First-principles data

Task: estimate the CCSD(T)//ωB97X-D3(BJ) result for the gas-phase dissociation Si(nBu)F2 → SiF2 + nBu (remark: not checked against measurements).
Answer: BDE(0 K) 1.62 eV

Task: estimate the CCSD(T)//ωB97X-D3(BJ) result for the gas-phase dissociation SiF2ClBr → SiFClBr + F (remark: not checked against measurements).
Answer: BDE(0 K) 6.76 eV

Task: estimate the B2GP-PLYP-D3(BJ)//ωB97X-D3(BJ) result for the gas-phase dissociation GaBr3(PMe3) → GaBr3 + PMe3 (remark: not checked against measurements).
Answer: BDE(0 K) 1.65 eV

Q: What does ωB97M-V//ωB97X-D3(BJ) give for the gas-phase dissociation Ge(allyl)Me3 → GeMe3 + allyl (remark: not checked against measurements)?
A: The BDE(0 K) is 2.78 eV.

Q: What does PBE0-D3(BJ)//ωB97X-D3(BJ) give for the gas-phase dissociation Ir(MeCp)(chd) → Ir(chd) + MeCp (chd: 1,3-cyclohexadiene) (remark: not checked against measurements)?
A: The BDE(0 K) is 5.44 eV.

Q: What does ωB97M-V//ωB97X-D3(BJ) give for the gas-phase dissociation GeMeBr3 → GeBr3 + CH3 (remark: not checked against measurements)?
A: The BDE(0 K) is 3.18 eV.

Q: What does PBE0-D3(BJ)//ωB97X-D3(BJ) give for the gas-phase dissociation Hf(NMe2)3(OH) → Hf(NMe2)3 + OH (remark: not checked against measurements)?
A: The BDE(0 K) is 5.60 eV.

Q: What does B2GP-PLYP-D3(BJ)//ωB97X-D3(BJ) give for the reaction TiCl$_{4}$(NH$_{3}$)(g) → TiCl$_{3}$(NH$_{3}$)(g) + Cl(g) (remark: not checked against measurements)?
A: The BDE(0 K) is 3.39 eV.

Task: estimate the ωB97M-V//ωB97X-D3(BJ) result for the gas-phase dissociation SiH3(NHtBu) → SiH3 + NHtBu (remark: not checked against measurements).
Answer: BDE(0 K) 4.15 eV

Task: estimate the CCSD(T)//ωB97X-D3(BJ) result for the gas-phase dissociation MeNHNH2 → CH3NNH2 + H (parent molecule: methylhydrazine) (remark: not checked against measurements).
Answer: BDE(0 K) 3.33 eV

Task: estimate the PBE0-D3(BJ)//ωB97X-D3(BJ) result for the gas-phase dissociation AlMe2(NiPr2) → AlMe(NiPr2) + CH3 (remark: not checked against measurements).
Answer: BDE(0 K) 3.40 eV

Task: estimate the CCSD(T)//ωB97X-D3(BJ) result for the gas-phase dissociation InMe(OH) → In(OH) + CH3 (remark: not checked against measurements).
Answer: BDE(0 K) 0.58 eV